At the GW (G0W0 from PBE) level, trigonal AlBN₂ (space group P3m1) shows a calculated direct band gap of 6.650 eV.
At the HSE06 level, orthorhombic calcium bismuth indium sulfide (Ca₂BiInS₅) (space group Cmc2₁) shows a calculated direct band gap of 2.798 eV.
According to HSE06, monoclinic Sr₃SnGe₅P₆ (space group Cm) (keeping the Ca₃SnGe₅P₆ lattice) (remark: doubtful: the gap is so narrow that the bands may be crossed or inverted) has a calculated direct band gap of 0.519 eV.
According to CAM-B3LYP, Cu2ScInO4 (space group R-3m) has a calculated direct band gap of 6.055 eV.